First-principles data

With MACE-MPA-0 (machine-learned potential), we obtain for LaB₅C (P4mm, no. 99) (remark: without LO-TO splitting) a maximum zone-center phonon frequency (no LO-TO splitting) of 1289 1/cm.
With PET-OMat-S (machine-learned potential), we obtain for TaIrCo2 (P4/mmm) (remark: without LO-TO splitting) a maximum zone-center phonon frequency (no LO-TO splitting) of 235 1/cm.
With rev-vdW-DF2, we obtain for zinc-blende HfC (F4̄3m, no. 216) (remark: without LO-TO splitting) a maximum zone-center phonon frequency (no LO-TO splitting) of 554 1/cm.
With EAM (force field), we obtain for W₃Ag (R3̄m, no. 166) (remark: without LO-TO splitting) a maximum zone-center phonon frequency (no LO-TO splitting) of 228 1/cm.